First-principles data

Q: What does DFT (r2SCAN) give for Sr3Ga3Ge2NbO14 (P321)?
A: The modulus of rigidity (G) is 47 GPa and the Young's modulus (Y) is 121 GPa.

Q: What does RPBE give for a (116)-oriented surface of CePt2In6Pb (#139)?
A: The E_surf is 0.59 J/m^2.

Q: What does DFT (r2SCAN) give for MnZr27Te26 (#187) (no spin)?
A: The formation energy per atom is -0.93 eV/atom.

Q: What does r²SCAN+rVV10 give for Ba5As2O2 (#46)?
A: The formation energy per atom is -2.01 eV/atom.

Task: estimate the r²SCAN+rVV10 result for Cu2CdSn3S8 (#212).
Answer: magnetic moment 0.00 μ_B/atom

Task: estimate the r²SCAN+rVV10 result for Ba6Bi3O2 (#139).
Answer: magnetic moment 0.00 μ_B/atom

Q: What does r²SCANh give for Sr24AlSb8O3(BO3)7 (P-6m2)?
A: The calculated SOC-corrected band gap is 2.70 eV, the calculated density is 4.33 g/cm³ and the energy relative to the most stable decomposition products is 20 meV atom⁻¹.

Q: What does r²SCAN+rVV10 give for KV2Te3 (#166)?
A: The calculated density is 5.29 g/cm³, the energy relative to the most stable decomposition products is 51 meV atom⁻¹, the cohesive energy is 3.74 eV/atom and the density of states at the Fermi level is 0.95 per eV per atom.

Q: What does derived from HSE06, and from the study of doping limits (r²SCAN, against HSE06's band edges) give for Cd2ZnO3 (#44)?
A: The Fermi energy range ΔE_F between the two doping limits is 3.30 eV.

Task: estimate the hybrid DFT (HSE06) result for RbSrCl3 (#148).
Answer: calculated min. direct gap 6.57 eV, calculated SOC-corrected band gap 6.54 eV, calculated density 2.52 g/cm³ and energy relative to the most stable decomposition products 9 meV atom⁻¹

Task: estimate the DFT (r2SCAN) result for Y4ZrRh5 (#123).
Answer: bulk modulus B 126 GPa

Task: estimate the DFT (r2SCAN) result for the (010) surface of Ba2CaPd3O6 (Fmmm).
Answer: E_surf 0.95 J/m^2

Task: estimate the DFT (r2SCAN) result for PtAlGe (#216).
Answer: formation energy per atom -0.69 eV/atom

Q: What does B3LYP give for Zn16AsO15 (#8)?
A: The largest site-resolved magnetic moment is 0.26 Bohr magnetons, the magnetization is 0.00 T and the min(E_non-FM) − E_FM is -2 meV per magnetic atom.

Task: estimate the DFT (r2SCAN) result for a (116)-oriented surface of ZrCo2B2 (#139) (no spin).
Answer: E_surf 2.80 J/m^2

Task: estimate the DFT (r2SCAN) result for MgTiRh (#129).
Answer: calculated density 5.98 g/cm³, energy relative to the most stable decomposition products -2 meV atom⁻¹, cohesive energy 4.54 eV/atom and density of states at the Fermi level 0.50 per eV per atom